Calculated properties

reaction NbH2Cp2* → NbH2(Cp)* + (Cp)* on Si-terminated NbSi2(10-12) | rev-vdW-DF2 (remark: a much lower path may exist; the saddle is mainly another motion than the bond's breaking) | Nb-C distance in the transition state (breaking bond) 2.17 Å | magnitude of the transition state's imaginary frequency (rigid slab) 61 cm-1 | net Bader charge on the adsorbate in the transition state -0.75 e | zero-point correction to the forward barrier -0.15 eV